DFT results

the reaction HCl* + O* → OH* + Cl* on Al/Ru-terminated RuAl(110) by optB88-vdW//rev-vdW-DF2 (remark: not checked against measurements) => reaction energy (each species adsorbed separately) -1.02 eV
a-GaZnO (Ga:Zn = 5:1), O atom (neighbours Ga at 1.88 Å (which has 4 O), Ga at 1.94 Å (3 O), Ga at 1.94 Å (5 O), Zn at 2.47 Å (5 O); 2.66 Å from the defect) at interstitial H (charge -1; as H on metal; nearest metals Ga at 1.5 Å, Zn at 2.1 Å, Ga at 2.5 Å, Ga at 2.8 Å and Ga at 2.9 Å) by LAK ΔSCF on r2SCAN geometries (remark: not checked against measurements; a learned potential made the glass; usually not the lowest form at this charge; without the cell's charged background, about 0.2 eV higher per unit of positive charge) => core-level O 1s binding-energy shift (relative to its element's mean in the defect-free film) 0.22 eV
gas-phase silylation reaction IrCl(CO)3 + SiHCl3 → Ir(SiCl3)(CO)3 + HCl by transition-state theory with Eckart tunneling on PBE0-D3(BJ)//ωB97X-D3(BJ) (remark: not checked against measurements) => log10 of the rate constant in cm³ molecule⁻¹ s⁻¹ (100 °C, high-pressure limit) -20.9, log10 of the rate constant in cm³ molecule⁻¹ s⁻¹ (200 °C, high-pressure limit) -19.9, log10 of the rate constant in cm³ molecule⁻¹ s⁻¹ (300 °C, high-pressure limit) -19.1, log10 of the rate constant in cm³ molecule⁻¹ s⁻¹ (400 °C, high-pressure limit) -18.6
the gas-phase protolysis Ta(N(CH3)2)5 + CH3OH → Ta(N(CH3)2)4(CH3O) + HN(CH3)2 by ωB97M-V//ωB97X-D3(BJ) (remark: this method missed its lab check on activation energies) => activation enthalpy at 298 K (from separated reactants, singlet path) -23.3 kJ/mol